DFT results

PBE+D3(BJ) gives PtSnHf2S8 (space group #10) (remark: without LO-TO splitting) a maximum zone-center phonon frequency (no LO-TO splitting) of 335 cm-1. PBEsol predicts that HfTa2W2C5 (space group Imm2) (+2.4% uniaxial strain along [010], other dimensions held) has an average DOS within approximately ±0.2 eV of the Fermi level of 0.409 states/eV per atom, a ΔE vs. the undeformed cell of 12.50 meV/atom and a σ_uniaxial (tensile > 0) of 14.91 GPa. LDA gives AlB3P4 (space group #25) (remark: doubtful: it includes the strain energy of another functional's geometry) a heat of formation of 0.13 eV per atom. PBE+D3 predicts that AlGaIn2O6 (space group #146) has a volume per atom of 11.2 Å³/atom. PBE gives NiMnBa2O6 (space group #123) (+0.5% [110] uniaxial strain) a calculated band gap of 0.00 eV. PBE predicts that cubic perovskite SnCsBr3 (uniaxial [110] strain of +2%, laterally clamped) has a calculated band gap of 0.73 eV. PBEsol gives Pd4GeSn (space group #187) (pressurized to 7.5 GPa) a calculated band gap of 0.00 eV. PBEsol gives FeLiN (space group #186) (-1.5% [0001] uniaxial strain) a unit cell dimension a of 2.938 Å, a cell parameter along the c axis of 8.290 Å, a mass per unit volume of 4.115 g/cm^3, a ⟨d_NN⟩ of 1.914 Å, a shortest bond length from Fe to its first coordination sphere of 1.760 Å and a d_max from Fe to its first coordination shell of 1.760 Å. revPBE gives VNbTaN3 (space group #156) (pressurized to 4 GPa) an average DOS within approximately ±0.4 eV of the Fermi level of 0.296 states/eV per atom. LDA predicts that Ga3AlAs4 (space group #9) has a relative energy vs. the Cm ordering with 42% heteroatomic pairs of 0.043 meV/atom. LDA gives FePt3 (space group #221) (cell parameters taken from Ni3Fe) an average DOS within approximately ±0.2 eV of the Fermi level of 1.236 states/eV per atom and a maximum atom-resolved spin moment of 2.080 μB. In the lab, unstrained FePt3 (Cu3Au type, Pm-3m) shows an ordered moment of 3.3 μB (for Fe, atomically ordered, neutron diffraction). LDA+U predicts that BaY2CoO5 (space group Immm) has a net magnetization of 0.33 μ_B/atom. PBE gives Tl2Ni9Mn12P6 (space group #225) a maximum atom-resolved spin moment of 0.000 μB. PBE gives In3Ga4As7 (space group R3m) a unit cell dimension a of 4.203 Å, a cell parameter along the c axis of 72.16 Å, a mass per unit volume of 5.180 g/cm^3 and a ⟨d_NN⟩ of 2.529 Å. PBE predicts that Ti3SrBa2O9 (space group #65) (pressurized to 8 GPa) has an electron effective mass m* of 0.58 m0. PBE gives bct Sn (space group #139) an average DOS within approximately ±0.2 eV of the Fermi level of 0.512 states/eV per atom and a mean Fermi velocity ⟨v_F⟩ of 15.85 10⁵ m/s.